Calculated properties

IrPtGeSi (space group Pmn2<sub>1</sub>); DFT-r2SCAN; formation energy -0.61 eV per atom
CaCdBe<sub>6</sub>S<sub>8</sub> (space group P-42m); MACE-MPA-0 (machine-learned potential); formation energy -0.94 eV per atom
CaV<sub>2</sub>SiO<sub>6</sub> (space group C2); PBE+U; formation energy -2.95 eV per atom
InGaSb2 (space group P3m1); DFT-PBEsol; formation energy -0.07 eV per atom
BiGeSbTe4 (space group I-4m2, No. 119); SevenNet-0 (machine-learned potential); formation energy -0.08 eV per atom
InGa<sub>2</sub>PAs<sub>2</sub> (space group P3m1); DFT (LDA); formation energy -0.26 eV per atom
PtCoB<sub>2</sub> (space group P2<sub>1</sub>/m); DFT-PBEsol; formation energy -0.14 eV per atom
TaSi<sub>2</sub>C<sub>2</sub>Sn (space group P3m1); PET-OMat-S (machine-learned potential); formation energy 0.18 eV per atom
WSSe (space group P-6m2), ordering with P-6m2 symmetry, 35% of pairs unlike; PET-OMAD-S+D3(BJ) (machine-learned potential); formation energy -0.79 eV per atom
HfTaC<sub>2</sub> (space group P4/mmm); PET-OMAD-S (machine-learned potential); formation energy -0.89 eV per atom
Ge<sub>8</sub>S<sub>3</sub>Se<sub>5</sub> (space group C2/m); DFT-PBE; formation energy -0.22 eV per atom
ZnPbPAs (space group P3m1); rSCAN (remark: doubtful: it includes the strain energy of another functional's geometry); formation energy -0.07 eV per atom
Cs2PbPBr (space group Cmmm, No. 65); PET-OMAD-S (machine-learned potential); formation energy -0.58 eV per atom
Pb<sub>2</sub>TiZrO<sub>6</sub> (space group Amm2); DFT-PBEsol; formation energy -2.48 eV per atom
Ni<sub>3</sub>Sn<sub>2</sub>Bi<sub>2</sub> (space group C2/m); DFT (LDA) (remark: doubtful: it includes the strain energy of another functional's geometry); formation energy -0.11 eV per atom
TiLuAl<sub>2</sub>O<sub>6</sub> (space group P4/mmm); SevenNet-0 (machine-learned potential); formation energy -2.74 eV per atom
In<sub>6</sub>As<sub>5</sub>Sb (space group P3m1); PET-OMat-S (machine-learned potential); formation energy -0.20 eV per atom
La<sub>2</sub>Ag<sub>2</sub>Hf<sub>3</sub>O<sub>10</sub> (space group I4/mmm); r2SCAN+rVV10 (remark: doubtful: it includes the strain energy of another functional's geometry); formation energy -3.16 eV per atom
BaCaAl<sub>8</sub> (space group Cmmm); DFT-r2SCAN (remark: doubtful: it includes the strain energy of another functional's geometry); formation energy -0.24 eV per atom
SnZn<sub>3</sub>S<sub>2</sub>Se<sub>2</sub>, atomically thin sheet; DFT-PBEsol; formation energy -0.40 eV per atom
Pb<sub>6</sub>SnTe<sub>7</sub> (space group R-3); SevenNet-0 (machine-learned potential); formation energy -0.42 eV per atom
Ga<sub>4</sub>AlN<sub>5</sub> (space group I-4); MACE-MPA-0 (machine-learned potential); formation energy -0.71 eV per atom
Na<sub>6</sub>CdI<sub>8</sub> (space group Fm-3m); PBE+D3; formation energy -1.51 eV per atom
FeCoPdAu (space group Pmmm); SevenNet-l3i5 (machine-learned potential); formation energy 0.06 eV per atom
LiCuB<sub>2</sub>Si<sub>2</sub> (space group P-3m1); PET-OMat-S (machine-learned potential); formation energy 0.15 eV per atom
Pb<sub>2</sub>SeTe (space group Pmc2<sub>1</sub>); SCAN (remark: doubtful: it includes the strain energy of another functional's geometry); formation energy -0.42 eV per atom
MnFe<sub>2</sub>PtNi<sub>8</sub> (space group P4mm); PET-OMat-S (machine-learned potential); formation energy -0.13 eV per atom
Eu<sub>2</sub>CoAu<sub>8</sub> (space group P4/mmm); PBE+U; formation energy -0.22 eV per atom
MnNbP<sub>2</sub> (space group P-3m1); DFT-PBE (remark: doubtful: it includes the strain energy of another functional's geometry); formation energy -0.73 eV per atom
Ti2N2Se (space group Cmc21); DFT-PBEsol; formation energy -1.23 eV per atom
CdHg<sub>2</sub>Zn<sub>3</sub>Te<sub>6</sub> (space group Cm); PBE+D3; formation energy -0.29 eV per atom
YInN<sub>2</sub> (space group C2/m), C2/m-type ordering; PET-OMat-S (machine-learned potential); formation energy -0.76 eV per atom